Bi2 O9 Se3 [P21/c, No. 14] by HSE06 → net magnetization 0.00 Bohr magnetons per atom
GaAl3P4 [P-43m], Fe on Al's site by r²SCAN, against HSE06's band edges → acceptor charge transition level referenced to the VBM 1.36 eV, deepest defect energy level (above the VBM or below the CBM, whichever is closer) 0.95 eV, defect emission peak energy 1.26 eV, classical carrier capture barrier ΔE_b 3.99 eV
S2 Zr5 [C2/c, No. 15] by r²SCAN+rVV10 → mass density 6.34 g/cm³, energy above the convex hull of competing phases 60 meV per atom, cohesive energy per atom 6.20 eV/atom, DOS at the Fermi level 0.57 per eV per atom
(100) C3 Sc4 surface [I-43d, No. 220] by r2SCAN → surface energy γ 1.89 J/m^2
Ga1 P1 Sr1 [Pnma, No. 62] by r2SCAN → V/N 24.3 A^3/atom
K3Ca2F7 [I4/mmm] by r²SCAN+rVV10 → frequency of the softest optical mode at the Brillouin-zone center -38 cm⁻¹, maximum zone-center phonon frequency without the nonanalytic correction 469 cm⁻¹
Ge1 Ra4 S8 Si1 [Pmc21, No. 26], Rb dopant on a Ra site (Rb(Ra)) by the study of a defect (r²SCAN+rVV10, along one configuration coordinate) → FWHM of the defect emission band at 300 K 0.52 eV, total Huang-Rhys (HR) factor of the defect centre 26.9
Nd4TiSn3O14 [R-3m] by r2SCAN → V/N 13.3 A^3/atom
Al2 As4 Ca3 [C2/c, No. 15] by r2SCAN → net magnetization 0.00 Bohr magnetons per atom
(001) Sb1 Zr2 surface [I4/mmm, No. 139] by RPBE → ΔE_ads of undissociated H2O at the RPBE level -0.42 eV
CuAlCr4S8 [F-43m] by r2SCAN → enthalpy of formation -1.07 eV/atom
Bi1 La3 O6 [Ibca, No. 73] by the study of doping limits (r²SCAN, against HSE06's band edges) → VBM-referenced Fermi energy at the hole-doping limit 0.66 eV, n-type doping limit below the conduction band minimum 2.33 eV
Sb1 Se1 Zr1 [C2/m, No. 12] by r²SCAN+rVV10 → bulk modulus K 91 GPa
(100) Bi2 La4 S9 surface [Pnma, No. 62] by r²SCAN+rVV10 → ionization potential 5.79 eV
Ir1 O48 Ru11 [C2, No. 5] by HSE06 → theoretical bandgap energy 1.53 eV
O3 Sn1 Tl2 [Pnma, No. 62] by a fit to the RPA's screening (on r²SCAN's bands) → range-separation parameter μ 1.26 Å⁻¹
chalcopyrite BeSiAs2 by HSE06+D3 → net magnetization 0.00 Bohr magnetons per atom
Bi2 Se6 Sr3 [R-3m, No. 166] by HSE06+D3 → theoretical direct gap E_g^dir 1.15 eV, theoretical energy gap including spin-orbit interaction 0.45 eV, mass density 6.15 g/cm³, energy above the convex hull of competing phases 37 meV per atom
MgHg3Te4 [I-42m] by r²SCAN with spin-orbit coupling → r²SCAN linear spin-splitting constant α_CBM 0.11 eV Å, Rashba character of the spin texture around the conduction band minimum in r²SCAN 0.00 %, uniaxial spin fraction at the CB edge (r2SCAN) 50 %, overall single-axis fraction of the CBM spin texture (r2SCAN) 50 %, valley splitting Δ_v of the valence band edge at the r²SCAN level 0.000 meV
Bi2 Br3 I6 K3 [P-3m1, No. 164] by HSE06 → theoretical bandgap energy 2.51 eV
CaNbO4 [P21/c] by HSE06 → enthalpy of formation -2.68 eV/atom
(31-1) N3 Ti2 Zr2 surface [C2/m, No. 12] by BEEF-vdW, on RPBE's structures → adsorption energy ΔE_H calculated with the BEEF-vdW functional -0.79 eV
Ba3Pd2Zn3 [Cmcm] by PBEsol → theoretical bandgap energy 0.00 eV
(331) Heusler LuPd2In surface by r2SCAN → WF 4.02 eV
AgInGeSe4 [I-4] by r²SCAN+rVV10 → mass density 5.59 g/cm³, energy above the convex hull of competing phases -16 meV per atom, cohesive energy per atom 3.39 eV/atom
Ga2 Ge1 S1 [I-42d, No. 122], carriers: electrons by HSE06 with spin-orbit coupling where it matters, at 300 K → HSE06 electron DOS mass 0.10 m0
Al1 B6 Nb2 [P6/mmm, No. 191] by r²SCAN+rVV10 → mass density 5.70 g/cm³, energy above the convex hull of competing phases 37 meV per atom, cohesive energy per atom 6.65 eV/atom, DOS at the Fermi level 0.27 per eV per atom
BiInTe3 [P21/m] by r²SCAN+rVV10 → enthalpy of formation -0.23 eV/atom
Cu2 O2 Pb1 [C2/c, No. 15] by r²SCAN+rVV10 → net magnetization 0.00 Bohr magnetons per atom
MgIn2GeN4 [Pmn21], (230) surface by r2SCAN → surface energy γ 1.63 J/m^2
NaSrBi2 [C2/m], no spin by r2SCAN → V/N 37.7 A^3/atom
Cd1 Mg2 S3 [Fdd2, No. 43] by the study of doping limits (r²SCAN, against HSE06's band edges) → n-type doping limit below the conduction band minimum -0.23 eV, VBM-referenced Fermi energy at the hole-doping limit 0.40 eV